Computed values

With PBEsol, we obtain for Si: silicon with 3 B, 1 N and 1 H added, and 3 Si removed, in charge state −2, structure 2f280d an energy relative to the initial configuration of -0.37 eV.
Calculations on HfO2: monoclinic HfO2 with 1 C and 2 N added, and 2 O removed, structure 6177f2 with PBEsol yield an energy relative to the initial configuration of -4.52 eV.
With PBEsol, we obtain for SiO2: α-quartz with 1 C and 2 H added, in charge state +2, structure bba31b an energy relative to the initial configuration of 0.32 eV.
Calculations on structure 725113 of In₂O₃ in the −1 charge state after incorporation of 1 Al, 1 N and 2 H and removal of 1 In with PBEsol yield an energy relative to the initial configuration of -2.95 eV.